Task: estimate the r2SCAN meta-GGA result for Pd on Ga's site in zinc-blende GaAs (F-43m) (in its lowest form at each charge) (remark: the spin is unsure).
Answer: diagonal component of the isotropic elastic dipole tensor, P11 = P22 = P33 (charge state 0, positive for lattice expansion) 0.2 eV